beta-Ga$_2$O$_3$ [No. 12], In$_\text{Ga}$–Ca$_\text{Ga}$, charge +1, spin 1, on the Ga site with 6 O at a mean 2.00 Å and the Ga site with 6 O at a mean 2.00 Å, about C1 symmetry, nucleus: In with 6 O at 2.07 to 2.22 Å, part of the defect, 3.76 Å from the atom with the most spin
functional: HSE06
remark: the isotropic part lacks core polarization
¹¹⁵In isotropic hyperfine constant: -1.64 MHz
anisotropic ¹¹⁵In hyperfine interaction constant b (A∥ = a + 2b): 0.22 MHz

fluorinated Y$_2$O$_3$(111) surface of the bixbyite phase at a F coverage of 3.1 nm⁻², ligand transfer F* + TiCl4 → Cl* + TiFCl3, which hands Cl to a top Y atom (originally bonded to 3 O and 3 F), 1.94 nm² cell
functional: r2SCAN+rVV10
remark: this method missed its lab check on barriers; the products lie above the transition state; the reagent may bind far more strongly at the surface's O; the saddle covers only part of the step
intrinsic barrier from the adsorbed state: 1.09 eV

trigonal ZrS$_2$ [No. 164], 1T polytype, in shear on (0001) along [-1100], other stresses relaxed
functional: r2SCAN+rVV10
remark: this method missed its lab check; the indices depend on the axes' setting, which may be turned 180° about c from the usual one
theoretical shear strength at the first true-stress peak: 0.89 GPa
theoretical shear strength normalised by the shear modulus: 0.089

gas-phase dissociation In(OH)(Me-amd)2 → In(OH)(Me-amd) + Me-amd, Me-amd: N,N'-dimethylacetamidinato
functional: PBE0-D3(BJ)//ωB97X-D3(BJ)
remark: not checked against measurements
dissociation energy at 0 K: 3.13 eV

second intermediate in the aqueous cleavage of the Si-Si bond of SiHF2-SiH3 (a cluster model of silicon) by HF2⁻ with NH4⁺, 3 further explicit waters, etchant at 1 mol/L, its parts already together, associative path; at this point: adduct
functional: ωB97M-V/SMD//B3LYP-D4
Si–Si(leaving group) Wiberg bond index: 0.82
IAO charge on the central Si atom: 1.40 e
IAO charge q(Si) of the leaving atom: 0.21 e

surface-fluorinated monoclinic HfO$_2$(001) bearing 7.6 bridging fluorine atoms per square nanometer, surface Hf atom (bonded to 4 O and 2 F, and to O of the adsorbate; 0.9 Å below the adsorbate-free surface's top heavy atom) beside intact adsorbed hexafluoroacetylacetone (enol), coverage 0.95 per nm²
functional: HSE06 ΔSCF on r2SCAN+rVV10 geometries
remark: its lab check passed, but had no case like this; one of several forms of this termination; the surface is metastable, as it has a lower form; its calibration, in a metal, may not carry over; at best metastable, as a reacted form is lower; less sure for a transition metal in a compound
Hf 4f7/2 BE (vs. E$_{vac}$ of the adsorbate-free surface, one-point calibration to experiment): 22.51 eV

cubic AlAs [No. 216], interstitial Cu atom at the Al-type core of a perfect 60-degree dislocation, Burgers vector 1/2⟨110⟩, line along ⟨110⟩, glide plane (111), core structure: glide set, with a 5/7 ring and a single period, one defect per 16.1 Å of line
functional: r²SCAN
remark: not checked against measurements; includes the potential of a charged line, which depends on the cell
ε(+1/0) − E$_{VBM}$,bulk at the core: 0.62 eV
ε(0/-1) − E$_{VBM}$,bulk at the core: 0.79 eV

Cl on O's site in amorphous In-Ga-Zn oxide (In:Ga:Zn = 1:4:1), mean over sites
functional: HSE06 (relaxed in HSE06) + transition-state theory with r2SCAN prefactors
remark: a learned potential made the glass; not checked against measurements; a lower hop is often missed; one hop doesn't show how mobile it is
log10 Γ for the lowest-barrier hop of Cl to another site, Γ in s⁻¹, q = +1, 100 °C: -11.1
log10 Γ for the lowest-barrier hop of Cl to another site, Γ in s⁻¹, q = +1, 250 °C: -4.2
log10 Γ for the lowest-barrier hop of Cl to another site, Γ in s⁻¹, q = +1, 400 °C: -0.3

amorphous Si3N4 with 4.3 F and 4.3 NH per nm², etch step (*N)SiF3 + Cl(g) → *N• + SiClF3(g) (Cl• breaking the last Si-N back bond, from the Si side; once the site has reacted with 2 HF), at a site where one Si atom starts bonded to F at 1.57, F at 1.58, F at 1.58, N at 1.67 Å, 1.16 nm² cell
functional: HSE06-D3(BJ)//r2SCAN+rVV10
remark: this method missed its lab check on barriers; a higher saddle may lie on the way; its edge-sharing tetrahedra may be unusually reactive; one patch of a glass that a learned potential made; one site of one small amorphous model; semilocal DFT tends to lower or remove radicals' barriers; the surface is metastable, as it has a lower form
intrinsic barrier from the adsorbed state: 1.21 eV
maximum energy climb along the path through desorption, from any state to a later one: 1.67 eV

zincblende ZnS [No. 216], In$_\text{i}$, in the lowest form on its migration path
functional: r²SCAN
remark: a rival form or path lies close; not checked against measurements
relaxation volume of the defect with charge +1, electron chemical potential at the VBM: 32.9 Å³
relaxation volume at charge +1, Fermi level at the bottom of the conduction band: 42.2 Å³

ZnO, C$_\text{O}$, charge +3, 1 unpaired electron, C relaxed off the site, like an interstitial beside a vacancy, no free-carrier scattering, averaged over directions
functional: HSE06 (partly with r2SCAN force constants) + T-matrix and Boltzmann transport
remark: the same calculation in r2SCAN missed its lab check on dopants that give free carriers; the defect's scattering is probably a little low; leaves out scattering by the defect's spin or reorientation; rough, as an atom is too loosely held to be harmonic
defect density required to reduce the lattice thermal conductivity by 10% at room temperature: 1.6e+18 cm^-3
defect density required to reduce the lattice thermal conductivity by 50% at room temperature: 2.4e+19 cm^-3

CH$_2$CNH* → CH$_2$CN* + H* on Al/Ru-terminated RuAl(110)
functional: harmonic transition-state theory on rev-vdW-DF2
remark: this method missed its lab check on barriers
decadic logarithm of the forward rate coefficient in s⁻¹ at 200 °C: 1.2
decadic logarithm of the forward rate coefficient in s⁻¹ at 300 °C: 3.4
decadic logarithm of the forward rate coefficient in s⁻¹ at 400 °C: 4.9
lg(k$_{rev}$/s⁻¹) at 300 °C, site-normalised, unit coverages: 1.8
log10 of the reaction probability per gas-surface collision at 300 °C: 0.0

amorphous Ga-Zn oxide (Ga:Zn = 2:1), Zn atom (bonded to 4 O; 3.97 Å from the defect) at interstitial H (charge -1; as a hydroxyl; nearest metals Ga at 2.5 Å, Zn at 2.5 Å, Zn at 2.5 Å, Ga at 3.0 Å and Ga at 3.0 Å)
functional: LAK on r2SCAN geometries
remark: such values missed their lab check; a learned potential made the glass; metals trap two of the electrons; includes a lasting rearrangement of the glass
⁶⁷Zn quadrupole coupling C_Q (eQV_zz/h): -21.4 MHz

a-SiOₓ (x = 1.5, Si$_{44}$O$_{66}$ model), reaction Si-O + H2 → Si-H + H-O of one molecule with one Si-O bond, at one 1.62 Å bond picked as typical, with the attacked Si bonded to 3 O and 1 Si, and the leaving O to 2 Si at an angle of 148° to the bond
functional: PBE0-D3(BJ) on r2SCAN+rVV10 geometries
remark: the glass is a bond-switching model
computed E$_g$ (Γ point, unreacted cell without the molecule): 5.01 eV
computed E$_g$(Γ) of the cell in the reactant complex: 5.00 eV
computed E$_g$ (Γ point, TS): 4.97 eV
computed product-state energy gap of the cell at the Gamma point: 4.86 eV

amorphous SiO2 with 1.4 free OH per nm², etch step (*O)3Si(OH) + H2O(g) + H2O(g) → (*O)2Si(OH)2 + *OH + H2O(g) (H2O breaking the Si-O back bond, with a second H2O as the proton's relay), at the Si that starts bonded to O at 1.62, O at 1.64, O at 1.64 and O at 1.66 Å, whose 1.66 Å bond breaks, 1.45 nm² cell
functional: transition-state theory on HSE06-D3(BJ)//r2SCAN+rVV10
remark: r2SCAN+rVV10 missed its lab check on barriers; a higher saddle may lie on the way; one patch of a glass that a learned potential made; one site of one small amorphous model; the barrier may be largely the molecule's release from another site; the surface is metastable, as it has a lower form
log₁₀[k(25 °C)/s⁻¹] for reaction from the adsorbed complex: -13.4
log₁₀[k(250 °C)/s⁻¹] for reaction from the adsorbed complex: -2.0
log₁₀[k(600 °C)/s⁻¹] for reaction from the adsorbed complex: 4.1

conversion of adsorbed NH$_3$ to adsorbed NH$_2$ plus adsorbed hydrogen on Ru(10$\bar{1}$5) covered beforehand by 1.2 DMBD per nm², 1.69 nm² cell, dmbd: 2,3-dimethylbutadiene
functional: harmonic transition-state theory on rev-vdW-DF2
remark: this method missed its lab check on clean surfaces' barriers; any barrier to entering the layer is left out
log10(reaction probability per collision from the gas) at 300 °C, site blocking by the layer ignored: 0.0

decomposition of surface-bound CH$_3$CO to surface-bound CH$_2$CO and hydrogen adatom on Pt(111)
functional: optB88-vdW//rev-vdW-DF2
remark: not checked against measurements
energy change of the surface reaction, each species adsorbed on its own: 0.08 eV

In-Ga-Zn oxide (amorphous, 2:1:3 metal atomic ratio), O atom (bonded to 2 Ga and 1 Zn; 2.73 Å from the defect) at interstitial H (charge -1; as a hydroxyl; nearest metals Zn at 2.5 Å, Zn at 2.5 Å, In at 2.7 Å, Ga at 2.7 Å and Zn at 3.2 Å)
functional: r²SCAN
remark: not checked against measurements; a learned potential made the glass; it may ionize in a larger cell; metals trap two of the electrons, and in HSE06 such forms are almost never as stable as charge +1; without the cell's charged background, about 0.2 eV higher per unit of positive charge; with the core hole its sign may differ
initial-state contribution to the O 1s binding energy shift from the average over O atoms in the defect-free film: 0.07 eV
initial-state O 1s core-level binding energy shift relative to the same atom in the defect-free structure: -0.03 eV

AlN, Zr$_\text{Al}$–Ge$_\text{Al}$, charge -1, spin 1/2, about Cs symmetry, nucleus: N with 3 Al at 1.85 to 1.89 Å and 1 Zr at 2.14 Å, 2.14 Å from the atom with the most spin, mean of 2 alike
functional: HSE06
¹⁴N A-tensor eigenvalue of smallest magnitude: -1.08 MHz
¹⁴N A-tensor eigenvalue of intermediate magnitude: -1.40 MHz
A(¹⁴N) principal value (largest in magnitude): 3.29 MHz
core-polarization correction to the ¹⁴N Fermi-contact hyperfine coupling: -0.91 MHz

tetragonal ZrSiO$_4$ [No. 141], Ag$_\text{Zr}$
functional: HSE06
remark: this charge state isn't settled
nearest-neighbor Ag-O distance (charge state -2): 2.19 Å
displacement of Ag from the lattice site in charge state -2: 0.00 Å
nearest-neighbor Ag-O distance (charge state -3): 2.29 Å
displacement of Ag from the lattice site in charge state -3: 0.00 Å

dissociation of adsorbed CH$_3$CH$_2$OH into adsorbed CH$_3$CH$_2$O and H on Mo(110) with 2.3 preadsorbed Cp ligands per nm², 1.75 nm² cell
functional: rev-vdW-DF2
O-H bond length in the transition state (breaking bond): 1.17 Å
abs(ν$_{imag}$) at the TS, rigid slab: 962 cm-1
net Bader charge of the adsorbate at the transition state: -0.37 e
ZPE correction to E$_a$,fwd: -0.16 eV

bare rutile GeO2(110), ordered monolayer of the carboxylic acid C5H10O2 (R-COOH → RCOO* + H*, R = butyl, H* on a surface anion), 2.8 molecules per nm², 1 per cell
functional: rev-vdW-DF2
remark: sensitive to the slab's thickness
count of tail torsion angles in the gauche state: 0 per cell
avg. no. of bonds to substrate: 2 per molecule
mean molecule–substrate oxygen–germanium bond distance: 2.02 Å

rutile TiO$_2$, Ir$_\text{Ti}$, net spin 2 μB at charge +1 and 1 μB at charge 0
functional: DD-r2SCAN + one-dimensional multiphonon theory with HSE06 coupling
remark: depends on the cell's size; the host also self-traps holes; depends on where the coupling is taken; such values missed their lab check badly, and real capture can be far faster
direct multiphonon hole capture cross-section at room temperature, charge state 0: 1.4e-17 cm²

m-ZrO$_2$, Nb$_\text{Zr}$–Cl$_\text{O}$, charge -1, spin 1/2, on the O site with 3 Zr at a mean 2.09 Å, about C1 symmetry, nucleus: Zr with 6 O at 2.03 to 2.26 Å and 1 Cl at 2.61 Å, 3.62 Å from the atom with the most spin
functional: PBEsol on HSE06 geometries
remark: hardly checked against measurements for such a metal; the isotropic part lacks core polarization
anisotropic component (A∥ − A$_{iso}$)/2 of the ⁹¹Zr hyperfine tensor: -0.92 MHz